Simulation summary

| crystal | space group | system | theory | remark | result | expt. |
|---|---|---|---|---|---|---|
| Al4Pb | I4/m | - | r2SCAN | - | density of states within about 0.2 eV of the Fermi level 0.414 states/eV per atom | - |
| chalcopyrite AgInTe2 | - | uniaxially strained by +2.25% along [110] | DD-RSH-CAM | - | theoretical smallest direct gap 1.064 eV | unstrained AgInTe2 (I-42d): smallest direct gap = 1.12 eV (300 K, absorption) |
| In3GaPSb3 | R3m, #160 | - | r2SCAN | without LO-TO splitting | top optical phonon 302 cm-1 | - |
| VMnGa | I4mm, #107 | uniaxially strained by -0.75% along [001] | HSE06 | - | theoretical band gap 0.0 eV | - |